Calculated properties

Within AM05, a neutral Sn vacancy (site 8 of 8) in Sn4SiGe3 [Pm] (32-atom cell, from the pure elements) (remark: doubtful: it includes the strain energy of another functional's geometry) is found to have an energy of formation of 0.64 eV. Rh substituting for Co in Sc2CoGa [P4/mmm] (1 in 8) was studied in MACE-MPA-0 (machine-learned potential), where its substitutional energy equals -1.20 eV. The As_S defect (site 1 of 5) in Sn3ZrS5Te3 [P3m1, no. 156] (1 in 15) was studied in rVV10, where its density of electronic states g(E) within roughly 0.4 eV on either side of the Fermi level equals 0.355 states/eV per atom. Within r2SCAN, a (100) slab of IrLa2Ge (about 11 Å thick (on the ordered crystal's own axes), with Y for the outermost La) is found to have a density of electronic states g(E) within roughly 0.2 eV on either side of the Fermi level of 0.905 states/eV per atom. Within r2SCAN, the V_Ca[0] defect in ZnLa2Ca [Immm, no. 71] (36-atom cell, from the pure elements) is found to have an energy of formation of 1.43 eV. The (001) surface of dinickel boride (Ni2B) [Pnma, no. 62] (9.3 Å film) was studied in HSE06, where its work function φ equals 4.86 eV. Within HSE06, Co8NiPt2 [Cm] (remark: doubtful: the cells may be in different spin or electronic states, so their differences needn't come from the stated change) is found to have a largest local spin magnetic moment μ_spin of 2.228 μB. HfTaSe2Te2 [C2/m] was studied in SevenNet-0 (machine-learned potential) (remark: doubtful: it includes the strain energy of another functional's geometry), where its E_f equals -0.81 eV/atom. The V_F[0] defect (site 3 of 3) in GaPdF6 [P-1, no. 2] (32-atom cell) was studied in HSE06, where its density of electronic states g(E) within roughly 0.4 eV on either side of the Fermi level equals 0.281 states/eV per atom. SnFe5 [C2/m, no. 12] was studied in r2SCAN, where its density of electronic states g(E) within roughly 0.2 eV on either side of the Fermi level equals 0.453 states/eV per atom, its spin polarization ratio near the Fermi energy equals -25.86 % and its largest local spin magnetic moment μ_spin equals 2.804 μB. NiLa3Si3 [Imm2, no. 44] was studied in LDA (remark: doubtful: it includes the strain energy of another functional's geometry), where its E_f equals -0.69 eV/atom. Within HSE06, IrCu3Al6 [P3m1] is found to have a density of electronic states g(E) within roughly 0.2 eV on either side of the Fermi level of 0.143 states/eV per atom. FeCo3N [R-3m] was studied in HSE06, where its total magnetic moment per atom equals 1.62 μ_B/atom. The Bi_Si defect in Rh5Sc2B2Si [P4/mbm, no. 127] (1 in 4) was studied in PET-MAD-S 1.6 (machine-learned potential), where its substitutional energy equals 2.23 eV. Within HISS, La3CaSe4 [Pm-3m, no. 221] is found to have a density of electronic states g(E) within roughly 0.4 eV on either side of the Fermi level of 0.407 states/eV per atom. Within HISS, the (100) Cd5S2Te3 surface [Imm2, no. 44] (6.6 Å film) is found to have a theoretical electronic band gap of 2.74 eV. CoAuF6 [P-1, no. 2] was studied in r2SCAN, where its hole effective mass (harmonic mean over directions) equals 2.824 mₑ and its largest local spin magnetic moment μ_spin equals 3.031 μB. The F_i[0] defect in Sn3Si5 [Pmm2, no. 25] (32-atom cell, Si-rich) was studied in SevenNet-0 (machine-learned potential), where its energy of formation equals -2.01 eV. The (10-10) surface of discandium carbide (Sc2C) [P-3m1, no. 164] (5.7 Å film) was studied in r2SCAN (remark: doubtful: the cells may differ in a second way, such as a distortion that only some of them made, so their differences needn't come from the stated change), where its specific surface energy equals 1.64 J m⁻². Ni4Ru [I4/m, no. 87] was studied in HSE06 (remark: doubtful: it includes the strain energy of another functional's geometry), where its E_f equals 0.26 eV/atom. Al2Pd7Sr3 [R-3m, no. 166] was studied in PBEsol, where its minimum optical phonon frequency ω_min at the Γ point (imaginary modes negative) equals 72.43 cm^-1. the (001) NbTi2Si6 surface [C222, no. 21] (6.6 Å film) was studied in LDA, where its work function φ equals 4.12 eV. Within WC, the V_Mo[0] defect (6-fold site) in Mo10Si5P [C2, no. 5] (32-atom cell, from the pure elements) (remark: doubtful: it includes the strain energy of another functional's geometry) is found to have an energy of formation of 1.22 eV. Within HSE06, Cr2SbTe6 [P-31m, no. 162] (remark: not the ground state; doubtful: it includes the strain energy of another functional's geometry) is found to have an E_f of -0.24 eV/atom. The P_S defect (site 1 of 4) in Al3Ga5Se4S4 [P3m1, no. 156] (1 in 12) was studied in rVV10, where its substitutional energy equals 1.79 eV. the (100) CoEuGe3 surface [I4mm, no. 107] (6.4 Å film) was studied in HSE06, where its total magnetic moment per atom equals 1.67 μ_B/atom. A neutral Zr vacancy (site 2 of 2) in HfZr2TaN4 [P3m1] (32-atom cell, from the pure elements) was studied in MACE-MPA-0 (machine-learned potential), where its energy of formation equals 3.45 eV. The Pb_Se[0] defect (site 2 of 4) in SnPb4Se4Te [Cm, no. 8] (30-atom cell, from the pure elements) was studied in PET-OMat-S (machine-learned potential), where its energy of formation equals 2.65 eV. Within r2SCAN, SnPd3Ni3Sr2 [P1, no. 1] is found to have a density of electronic states g(E) within roughly 0.4 eV on either side of the Fermi level of 0.696 states/eV per atom, a polycrystalline shear modulus in the Voigt-Reuss-Hill approximation of 28.46 GPa, a Young's modulus (Voigt–Reuss–Hill average) of 77.28 GPa, an E_mix (ref. Sr2Pd6Sn and Sr2Ni6Sn, both C2/m) of 15.39 meV per atom, a νH of 0.358 and a longitudinal sound speed in the polycrystalline material of 4.043 km s⁻¹. Within PBEsol, Pb6TeSe3Br4 [P1, no. 1] is found to have an E_f of -0.69 eV/atom. Within HSE12s, an atomically thin sheet of SnZrS4 [Pmn21, no. 31] (2 layers) is found to have a theoretical electronic band gap of 1.18 eV. The (11-20) surface of Zr4GeC2S [P-6m2] (8.4 Å film) was studied in rMS-RPBEl, where its work function φ equals 2.94 eV.